First-principles data

At the G0W0 with spin-orbit coupling level, PbCa₁₇Sr₉O₂₇ [R3m, #160] shows a calculated electronic band gap of 4.75 eV.
At the HSE06 level, GaLaSe₂ [Pm, #6] shows a calculated electronic band gap of 0.94 eV.
According to r²SCAN+U, Cr₈AlY₇Te₈O₄₈ [P1̄, #2] has a calculated electronic band gap of 3.03 eV.
According to HSE06, TaAg₃S₄ [P4̄3m, #215] has a calculated electronic band gap of 2.78 eV.
At the r²SCAN+rVV10 level, InRe4C14O14I3 [P-1] shows a calculated electronic band gap of 2.26 eV.
According to r²SCANh, Ag8BiCd16Ga7S32 [Cm] has a calculated electronic band gap of 1.88 eV.
According to HSE06, SnTa2O6 [C2/c] has a calculated electronic band gap of 3.12 eV.
At the r²SCAN level, orthorhombic NbCaO₃ shows a calculated electronic band gap of 0.00 eV.